[harmonic transition-state theory on optB88-vdW//rev-vdW-DF2] reaction AlBr2* → AlBr* + Br* on Al-terminated D023-ZrAl3(110) (remark: the same calculation in rev-vdW-DF2 missed its lab check on barriers): log10 of the forward rate constant in s⁻¹ (200 °C) = 10.1, log10 of the forward rate constant in s⁻¹ (300 °C) = 10.5, log10 of the forward rate constant in s⁻¹ (400 °C) = 10.8, log10 of the backward rate constant in s⁻¹ (300 °C, per site at unit coverages) = 11.2
[transition-state theory on PBEsol] Ir_1 on monolayer MoS2 (remark: the same calculation in r2SCAN+rVV10 missed its lab check on barriers; the prefactor is assumed, and may be tenfold off): rate per path of hopping in the easiest direction (25 °C) = 1.3e-07 s⁻¹, rate per path of hopping in the easiest direction (100 °C) = 0.0014 s⁻¹, rate per path of hopping in the easiest direction (250 °C) = 65 s⁻¹, rate per path of hopping in the easiest direction (400 °C) = 27000 s⁻¹
[LAK on r²SCAN geometries] amorphous In-Ga-Zn oxide (In:Ga:Zn = 3:1:2), In atom (bonded to 6 O; to 5 O without the defect; 3.75 Å from the defect) at an O vacancy (charge 0; the missing O was bonded to 4 In; nearest metals In at 2.0 Å, In at 2.1 Å, In at 2.2 Å, In at 2.6 Å and Ga at 3.5 Å) (remark: such values missed their lab check, which had only other elements; a learned potential made the glass; includes a lasting rearrangement of the glass): quadrupole coupling C_Q of ¹¹⁵In = -203 MHz
[harmonic transition-state theory on optB88-vdW//rev-vdW-DF2] reaction Ru(acac)3* → Ru(acac)2* + acac* on Ru(10-15) precovered with 4.1 CH3 per nm², 1.69 nm² cell, acac: acetylacetonate (remark: the same calculation in rev-vdW-DF2 missed its lab check on clean surfaces' barriers; any barrier to entering the layer is left out; may be too fast, as any rise to the separated fragments isn't counted): log10 of the reaction probability per collision from the gas (300 °C, if the layer doesn't block it) = 0.0
[r²SCAN+rVV10//rev-vdW-DF2] O2 adsorbed on Rh(211) precovered with 1.7 (Cp) per nm², 1.78 nm² cell (remark: the same calculation in rev-vdW-DF2 missed its lab check on clean surfaces; it may split as it lands; the search may have missed a lower arrangement of the layer; the slab's lower magnetic state isn't used): adsorption energy (negative if bound) = -2.33 eV
[r²SCAN-D4//ωB97X-D3(BJ)] gas-phase ion-pair formation e⁻ + AsH2(NMe2) → AsH2⁻ + NMe2⁺ (rearranged) + e⁻ (remark: not checked against measurements): thermochemical threshold energy at 0 K = 6.85 eV
[HSE06 on r²SCAN geometries] Si(110), with one H on each top Si atom, then modified (added HCl: 2.4 per nm²), recoil ejection of SiHCl2 from the surface, kick along the outward normal to the group SiHCl2 as a whole, which has 1 Si-Si bond to the surface and whose Si lies 1.19 Å below the highest atom, 1.25 nm² cell at 0 K (remark: the same calculation in r2SCAN missed its lab check on differences between elements' cohesive energies): frozen-atom removal energy (to take neutral SiHCl2 far away with every atom frozen) = 3.05 eV
[r2SCAN] Ti5Si3 in P63/mcm, No. 193, Ge diffusion via vacancies, starting from Ge_Ti + V_Ti, lowest-energy pair with Ge moved to the Si site: magnetic moment of Ge (at the transition state) = 0.01 μB, relaxation volume (at the transition state) = 1.8 Å³, shortest Ge-Ti distance (at the transition state) = 2.48 Å, shortest Ge-Si distance (at the transition state) = 2.68 Å